First-principles data

rev-vdW-DF2//r2SCAN+rVV10 run on SiOCH model surface of methylated a-SiO2 (2.8 Si-CH3/nm², 1.4 OH/nm²), reaction O-H* + Ru(tmm)(CO)3 → O-Ru(CO)3(tmm·H)* (Ru(tmm)(CO)3 = tricarbonyl(trimethylenemethane)ruthenium) at a full inhibitor layer of 1,3-dimethylimidazol-2-ylidene (bound by IMe + H* → C5H9N2*; 0.7 per nm²), 1.45 nm² cell (remark: not checked against measurements; from a constrained structure, not a true saddle; one patch of a glass that a learned potential made; the slab may have a lower form; the true top may be higher) finished: ETS relative to the separated reactants = 0.52 eV, activation energy Ea referenced to the adsorbed state = 0.99 eV, increase in TS energy caused by the inhibitor, relative to the uninhibited surface, each at its best site = 0.05 eV